Mg2Rb2SbAs (space group P4mm), gap: HSE06, wavelength: 589, thickness: 500 / r2SCAN with independent particles and HSE06's gap / polarization-dependent absorption edge shift 0.49 eV / α(589 nm) 2.55 per μm / maximum theoretical power conversion efficiency (PCE) of a solar absorber layer 500 nm thick 24.6 % / high-frequency dielectric constant ε_∞ in the independent-particle approximation 6.82
Bi12In19IrO48 (space group R-3), gap: own, wavelength: 589, thickness: 500 / r2SCAN with independent particles and r2SCANh's gap / polarization-dependent absorption edge shift 0.03 eV / α(589 nm) 0.00 per μm / maximum theoretical power conversion efficiency (PCE) of a solar absorber layer 500 nm thick 10.6 % / high-frequency dielectric constant ε_∞ in the independent-particle approximation 4.87